[GGA-PBEsol] monoclinic HfNb2TiC4 (C2/m), ε_biax = -0.5% in the (100) plane: average DOS within approximately ±0.2 eV of the Fermi level = 0.318 states/eV per atom, strain-induced change in total energy = 1.087 meV per atom, average in-plane normal stress (+ tensile, − compressive) = -2.987 GPa